BaLaMn2O6 (P4/mmm): calculated and measured properties

Net moment: calculated: PBE+U 0.7 μB/atom; r2SCAN 0.7 μB/atom; r2SCAN+U 0.7 μB/atom | experiment: 0.6 μB (saturation moment per atom, A-site ordered perovskite, tetragonal, in 5 T field, magnetization)